First-principles data

[r2SCAN+rVV10] amorphous As2Se3 network, reaction As-As + H2O → As-OH + H-As of one molecule with one As-As bond, at one 2.57 Å bond picked as typical, with the attacked As bonded to 2 Se and 1 As, and the leaving As to 2 Se and 1 As at angles of 96° and 97° to the bond, in the product (remark: a learned potential made the glass): Bader effective charge of the As being attacked = 1.00 e, Bader charge on the leaving As atom = 0.61 e, QTAIM charge of the molecule's O atom = -1.22 e, Bader effective charge of the H atom that undergoes transfer = -0.22 e